HSE06 hybrid DFT gives the point defect Sb_N in wurtzite aluminum nitride (total magnetization (μB): 1 for q = +5, 0 for q = +4, metastable minimum for q = +4) (remark: one charge is never the lowest (negative U); the spin is unsure; an unsure charge correction; such values missed their lab check) a relaxation energy in charge state +5, from the equilibrium geometry of charge state +4 of 1.18 eV, a Huang–Rhys S of the final charge state +5 after a vertical transition at the geometry of charge state +4 of 47, an accepting-mode phonon energy ħΩ for charge state +5, along the +5/+4 configuration coordinate of 22 meV, a relaxation energy in charge state +4, from the equilibrium geometry of charge state +5 of 1.15 eV, a Huang–Rhys S of the final charge state +4 after a vertical transition at the geometry of charge state +5 of 61 and an accepting-mode phonon energy ħΩ for charge state +4, along the +5/+4 configuration coordinate of 16 meV.
transition-state theory on PBEsol with r²SCAN+rVV10's prefactor predicts that a single Au atom adsorbed on Cu(100) at a biaxial strain of −3% (remark: not checked against measurements) has a hopping rate per path in the easiest direction at 25 °C of 860 s⁻¹, a hopping rate per path in the easiest direction at 100 °C of 65000 s⁻¹, a hopping rate per path in the easiest direction at 250 °C of 9e+06 s⁻¹ and a hopping rate per path in the easiest direction at 400 °C of 1.4e+08 s⁻¹.
harmonic transition-state theory on r²SCAN+rVV10//rev-vdW-DF2 predicts that RuAl(110), Al/Ru-terminated: CH* → C* + H* (remark: the same calculation in rev-vdW-DF2 missed its lab check on barriers; the slab's lower magnetic state isn't used) has a log10 kf(200 °C) in s⁻¹ of 4.2, a log10 kf(300 °C) in s⁻¹ of 5.8, a log10 kf(400 °C) in s⁻¹ of 6.9 and a log10 of the backward rate constant in site⁻¹ s⁻¹ at 300 °C and unit coverages of 3.9.
PBEsol ΔSCF on r²SCAN geometries predicts that an Oᵢ-Oᵢ pair in A-lanthanum oxide (charge -2, on the O site with 6 La at 2.73 Å, atom: O with 1 O at 1.46 Å and 4 La at 2.46 to 3.19 Å, part of the defect) (remark: such values missed their lab check) has an O 1s XPS chemical shift vs. the mean of all oxygen sites in the defect-free crystal of 2.39 eV.
PBEsol ΔSCF on r²SCAN+rVV10 geometries gives a surface Hf atom (bonded to 4 O, and to O of the adsorbate; 0.7 Å below the adsorbate-free surface's top heavy atom) beside intact adsorbed AlMe2(OiPr) on bare, unpassivated (001) surface of the monoclinic polymorph of HfO₂ (surface coverage 0.95 nm⁻²) (remark: its lab check passed, but had no case like this; the surface is metastable, as it has a lower form; its calibration, in a metal, may not carry over; at best metastable, as a reacted form is lower; a bond of the surface opens; less sure for a transition metal in a compound) a binding energy Eb of the hafnium 4f7/2 level with respect to the vacuum level of the surface without adsorbates (calibrated to one measured line) of 21.78 eV.
r²SCAN with HSE06 band edges gives the point defect Pb_C in Si₂CN₄ (silicon carbodiimide nitride) [Aea2, #41] (μ_Pb = 0 eV and μ_C = 0 eV, referenced to the elements) (remark: the host itself is unstable; the chemical potentials are unsure; not converged with the cell's size; not checked against measurements) a formation energy in the +1 charge state with the Fermi level at the valence band maximum of 4.12 eV, a formation energy in the 0 charge state with the Fermi level at the valence band maximum of 5.23 eV, a formation energy in the -1 charge state with the Fermi level at the valence band maximum of 7.87 eV, a formation energy in the -2 charge state with the Fermi level at the valence band maximum of 11.18 eV and a formation energy with the Fermi level at midgap of 4.99 eV.
r2SCAN meta-GGA predicts that a free-standing 1.3 nm thick (0001) film of TaN [P-6m2] (9 atomic layers, both faces Ta-terminated, with 6.7 N atoms/nm² adsorbed in an ordered layer on the top face, 300 K, current along [11-20], by projection on atomic spheres) (remark: a slightly lower magnetic state may exist) has a ballistic conductance projected onto the N adsorbate, normalized to the total of 5.6 %, a layer-resolved ballistic conductance fraction (layer 1 from the top, Ta plane) of 25.4 %, a layer-resolved ballistic conductance fraction (layer 2 from the top, N plane) of 1.4 %, a layer-resolved ballistic conductance fraction (layer 3 from the top, Ta plane) of 4.2 %, a layer-resolved ballistic conductance fraction (layer 4 from the top, N plane) of 0.4 % and a layer-resolved ballistic conductance fraction (layer 5 from the top, Ta plane) of 3.1 %.
r²SCAN ΔSCF on r²SCAN+rVV10 geometries predicts that a surface Ga atom (bonded to 2 As, and to F of the adsorbate; 0.3 Å below the adsorbate-free surface's top heavy atom) beside reacted NF3 (split into FN (on As and Ga) and 2 × F (on Ga)) on bare GaAs(110) (coverage 0.74 per nm²) (remark: its lab check passed, but had no case like this; its calibration, in a metal, may not carry over; other products may be lower) has a binding energy Eb of the gallium 2p3/2 level with respect to the vacuum level of the surface without adsorbates (calibrated to one measured line) of 1122.20 eV.